Relaxed structures from a DFT study of the aqueous equilibrium [Sn(C2H3O2)(H2O)3]⁺ + C2H3O2⁻ ⇌ [Sn(C2H3O2)2(H2O)2] + H2O; ligand, in any protonation state: acetate

They can include metastable forms and fragments. Learned potentials proposed many of the starting structures.

A dissolved species (4 C, 8 H, 5 O and 1 Sn atoms, singlet), relaxed in B3LYP-D4 in a continuum of water:
18
pbc="F F F"
Sn -2.168 -0.056 -0.923
O -0.136 -0.634 -1.512
C 0.959 0.052 -1.566
C 2.219 -0.75 -1.775
O 1.004 1.295 -1.444
H 2.082 -1.454 -2.609
H 3.079 -0.095 -1.965
H 2.407 -1.347 -0.868
O -1.443 -1.727 1.226
C -1.151 -0.62 1.721
C -0.583 -0.48 3.108
O -1.316 0.475 1.047
H -1.203 0.218 3.692
H -0.53 -1.451 3.614
H 0.426 -0.042 3.038
O -1.445 2.128 -1.284
H -1.754 2.503 -2.126
H -0.448 1.986 -1.375

A dissolved species (4 C, 10 H, 6 O and 1 Sn atoms, singlet), relaxed in B3LYP-D4 in a continuum of water:
21
pbc="F F F"
Sn -1.771 1.573 0.237
O 0.384 1.744 -0.131
C 1.179 1.141 -0.956
C 2.648 1.259 -0.635
O 0.789 0.492 -1.947
H 3.266 0.842 -1.44
H 2.848 0.712 0.301
H 2.911 2.313 -0.46
O -1.542 -0.615 0.253
C -0.701 -1.389 0.857
C -0.644 -2.807 0.343
O 0.036 -1.018 1.794
H -0.018 -3.438 0.985
H -0.227 -2.792 -0.677
H -1.661 -3.222 0.276
O -0.748 1.395 2.513
O -1.778 1.034 -2.228
H -1.431 1.33 3.2
H -2.331 0.257 -2.41
H -0.831 0.718 -2.279
H -0.377 0.472 2.407

A dissolved species (4 C, 6 H, 4 O and 1 Sn atoms, singlet), relaxed in B3LYP-D4 in a continuum of water:
15
pbc="F F F"
Sn -0.506 -2.131 0.681
O -1.573 -1.183 -1.311
C -0.427 -0.916 -1.769
C -0.235 -0.269 -3.107
O 0.604 -1.196 -1.055
H 0.503 -0.838 -3.691
H 0.176 0.741 -2.95
H -1.184 -0.199 -3.652
O -0.895 -0.038 1.446
C 0.244 0.137 2.014
C 0.509 1.422 2.739
O 1.109 -0.78 1.935
H 0.485 2.247 2.009
H 1.483 1.4 3.241
H -0.294 1.604 3.469

A dissolved species (4 C, 10 H, 6 O and 1 Sn atoms, singlet), relaxed in B3LYP-D4 in a continuum of water:
21
pbc="F F F"
Sn -1.456 -1.002 0.774
O -2.87 0.242 -1.578
C -1.795 0.863 -1.518
C -1.451 1.969 -2.486
O -0.895 0.602 -0.62
H -1.269 2.899 -1.926
H -0.517 1.716 -3.011
H -2.257 2.124 -3.213
O 0.649 -0.799 1.422
C 1.774 -1.028 0.83
C 3.006 -0.614 1.599
O 1.874 -1.551 -0.3
H 3.005 -1.105 2.585
H 3.922 -0.872 1.054
H 2.972 0.473 1.776
O -0.51 -2.304 -1.079
O -1.588 1.151 2.226
H 0.462 -2.116 -0.907
H -0.772 1.673 2.146
H -0.628 -3.259 -0.945
H -1.655 0.938 3.172

A dissolved species with 12 outer waters (4 C, 32 H, 17 O and 1 Sn atoms, singlet), relaxed in B3LYP-D4 in a continuum of water:
54
pbc="F F F"
Sn -1.346 -2.888 -0.972
O 0.849 -2.979 -0.651
C 1.71 -2.051 -0.442
C 3.128 -2.478 -0.177
O 1.422 -0.826 -0.484
H 3.629 -2.604 -1.152
H 3.665 -1.705 0.389
H 3.158 -3.441 0.348
O -1.08 -4.351 1.489
C -1.288 -3.21 1.948
C -1.35 -2.928 3.423
O -1.461 -2.203 1.148
H -2.348 -2.537 3.673
H -1.147 -3.833 4.006
H -0.62 -2.143 3.673
O -1.055 -0.663 -1.244
H -1.117 -0.271 -2.178
H -0.101 -0.536 -0.949
O -2.142 0.243 2.282
H -2.341 0.852 1.546
H -1.928 -0.612 1.844
O -0.603 -6.581 3.041
H -0.803 -5.77 2.518
H -1.46 -6.863 3.394
O 0.771 2.383 -2.631
H 0.502 2.583 -1.695
H 1.636 1.918 -2.533
O 1.748 1.25 1.328
H 1.257 1.062 2.166
H 1.686 0.438 0.781
O -1.161 0.627 -3.499
H -0.418 1.241 -3.262
H -1.956 1.186 -3.367
O -2.403 1.578 -0.241
H -2.747 2.005 -1.058
H -1.999 0.743 -0.561
O 0.028 2.928 -0.061
H 0.629 2.347 0.462
H -0.849 2.479 -0.038
O 0.222 0.756 3.539
H -0.665 0.623 3.115
H 0.12 1.537 4.104
O -1.026 4.22 -3.69
H -0.267 3.66 -3.413
H -0.883 5.072 -3.249
O -3.033 2.609 -2.747
H -3.899 2.855 -3.106
H -2.397 3.296 -3.071
O 3.059 0.96 -1.98
H 2.565 0.286 -1.469
H 3.432 1.55 -1.286
O 3.881 2.54 0.192
H 3.142 2.169 0.73
H 3.655 3.474 0.067

A dissolved species with 12 outer waters (4 C, 34 H, 18 O and 1 Sn atoms, singlet), relaxed in B3LYP-D4 in a continuum of water:
57
pbc="F F F"
Sn -0.965 -1.814 0.937
O -2.447 0.267 -0.824
C -1.346 0.805 -0.558
C -1.034 2.208 -1.001
O -0.446 0.201 0.136
H -1.134 2.869 -0.125
H 0.004 2.28 -1.351
H -1.73 2.537 -1.781
O 1.077 -1.7 1.782
C 2.224 -2.061 1.325
C 3.408 -1.797 2.221
O 2.393 -2.577 0.195
H 3.138 -1.929 3.278
H 4.255 -2.441 1.953
H 3.707 -0.746 2.077
O 0.26 -2.245 -1.363
O -1.388 -0.514 2.865
H 1.103 -2.53 -0.928
H -1.113 0.449 2.839
H -0.202 -3.034 -1.739
H -2.371 -0.503 3.022
O -4.08 -0.517 3.086
H -4.428 -0.036 3.852
H -4.324 0.032 2.303
O -1.455 -4.052 -2.434
H -1.661 -4.82 -1.88
H -2.186 -3.406 -2.262
O 2.121 1.174 0.404
H 1.221 0.79 0.306
H 2.534 1.063 -0.484
O 1.249 3.382 1.675
H 1.672 2.64 1.168
H 1.921 3.673 2.309
O -4.485 1.03 0.846
H -3.844 0.75 0.153
H -5.34 1.127 0.4
O 0.727 -0.201 -3.098
H 0.779 -0.577 -3.989
H 0.525 -0.968 -2.506
O -0.865 2.104 2.953
H -0.11 2.546 2.496
H -1.679 2.529 2.594
O 3.154 0.623 -2.106
H 2.307 0.322 -2.519
H 3.651 -0.206 -1.9
O -3.205 3.216 1.969
H -3.729 2.481 1.572
H -3.757 3.554 2.69
O 4.48 -1.674 -1.342
H 3.79 -2.089 -0.771
H 4.638 -2.313 -2.053
O -3.354 -2.106 -2.003
H -4.07 -2.402 -1.421
H -2.988 -1.308 -1.563
O 4.554 2.35 -3.719
H 4.788 1.862 -4.522
H 4.055 1.7 -3.167

A dissolved species with 12 outer waters (4 C, 36 H, 19 O and 1 Sn atoms, singlet), relaxed in B3LYP-D4 in a continuum of water:
60
pbc="F F F"
Sn 0.083 0.429 -0.032
O 0.736 -2.411 1.964
C 1.046 -1.333 2.513
C 1.839 -1.306 3.794
O 0.73 -0.179 2.026
H 1.907 -2.304 4.244
H 2.853 -0.94 3.564
H 1.386 -0.596 4.501
O 1.443 -1.093 -0.892
C 2.629 -1.476 -0.522
C 3.085 -2.788 -1.111
O 3.347 -0.834 0.263
H 2.939 -2.779 -2.202
H 4.136 -2.989 -0.87
H 2.454 -3.593 -0.702
O 2.305 1.646 0.155
O -1.285 -1.618 0.368
O -0.606 4.112 0.372
H 2.868 0.872 0.4
H 2.242 2.281 0.912
H -0.626 -2.168 0.855
H -1.523 -2.062 -0.494
H 0.219 3.986 0.889
H -1.263 3.523 0.809
O -0.277 3.67 -2.256
H -0.464 4.511 -2.699
H -0.414 3.836 -1.283
O -3.998 -4.485 -1.702
H -4.567 -4.327 -0.932
H -4.616 -4.566 -2.445
O -2.376 2.463 1.747
H -2.762 1.659 1.306
H -3.126 2.925 2.15
O -3.239 0.074 -2.187
H -2.505 0.581 -2.637
H -4.029 0.217 -2.729
O -2.11 -2.46 -2.02
H -2.806 -3.149 -1.929
H -2.592 -1.614 -2.17
O 2.222 2.458 -2.507
H 1.373 2.957 -2.476
H 2.372 2.209 -1.568
O -3.414 0.238 0.576
H -3.41 0.282 -0.409
H -2.794 -0.494 0.762
O 1.24 0.068 -3.498
H 1.322 -0.527 -2.727
H 1.67 0.905 -3.189
O 1.609 3.476 2.009
H 2.135 4.096 2.536
H 1.002 3.007 2.644
O -0.171 2.021 3.424
H -0.988 2.167 2.894
H 0.182 1.171 3.079
O -1.239 1.346 -3.417
H -0.412 0.81 -3.459
H -0.962 2.188 -2.987
O 2.123 -4.753 2.374
H 1.604 -3.921 2.278
H 1.473 -5.419 2.642
